orthorhombic V2CoNiSiGe (space group I212121) by SevenNet-l3i5 (machine-learned potential) -> transverse elastic wave velocity in the polycrystal 2.474 km/s, Debye temperature from elastic constants 347.8 K
CuAu-type InGaP2 by LDA -> transverse elastic wave velocity in the polycrystal 3.043 km/s, Debye temperature from elastic constants 358.8 K
tetragonal CdInGaSe4 (space group I-4) by PBEsol -> transverse elastic wave velocity in the polycrystal 1.837 km/s, Debye temperature from elastic constants 204.2 K
rhombohedral InGaAl2O6 (space group R3) by MACE-MPA-0 (machine-learned potential) -> transverse elastic wave velocity in the polycrystal 4.140 km/s, Debye temperature from elastic constants 637.3 K
tetragonal InGaTe5 (space group I-4) by PET-MAD-S 1.6 (machine-learned potential) -> transverse elastic wave velocity in the polycrystal 1.585 km/s, Debye temperature from elastic constants 160.0 K
triclinic OsRu3GeSn3 (space group P1) by MACE-MPA-0 (machine-learned potential) -> transverse elastic wave velocity in the polycrystal 2.547 km/s, Debye temperature from elastic constants 331.2 K
orthorhombic RhCo2Ni2 (space group Immm) by MACE-MPA-0 (machine-learned potential) -> transverse elastic wave velocity in the polycrystal 3.283 km/s, Debye temperature from elastic constants 478.9 K
monoclinic Ta5WNb2C6 (space group Pm) by PET-OMat-S (machine-learned potential) -> transverse elastic wave velocity in the polycrystal 2.865 km/s, Debye temperature from elastic constants 413.4 K
cubic Ag4I3Br (space group Pm-3m) by SevenNet-0 (machine-learned potential) -> transverse elastic wave velocity in the polycrystal 1.243 km/s, Debye temperature from elastic constants 137.1 K
Mg2CdZn3O6 (space group P31m) by MACE-MPA-0 (machine-learned potential) -> transverse elastic wave velocity in the polycrystal 2.674 km/s, Debye temperature from elastic constants 381.5 K
orthorhombic In2AlGaP2As2 (space group Fmm2) by LDA -> transverse elastic wave velocity in the polycrystal 2.827 km/s, Debye temperature from elastic constants 327.3 K
monoclinic In2HfSiO7 (space group Cm) by MACE-MPA-0+D3(BJ) (machine-learned potential) -> transverse elastic wave velocity in the polycrystal 2.605 km/s, Debye temperature from elastic constants 363.1 K
Zn4Hg5S3Te6 (space group P1) by Stillinger-Weber (force field) -> transverse elastic wave velocity in the polycrystal 1.723 km/s, Debye temperature from elastic constants 189.4 K
cubic Ba2ZrTaO6 (space group Fm-3m) by PBEsol -> transverse elastic wave velocity in the polycrystal 3.497 km/s, Debye temperature from elastic constants 480.6 K
La3YTa2Nb2O16 (space group C2) by MACE-MPA-0 (machine-learned potential) -> transverse elastic wave velocity in the polycrystal 2.778 km/s, Debye temperature from elastic constants 385.8 K
Bi8O8TeSe3 (space group C2/m) by PBEsol -> transverse elastic wave velocity in the polycrystal 1.943 km/s, Debye temperature from elastic constants 244.1 K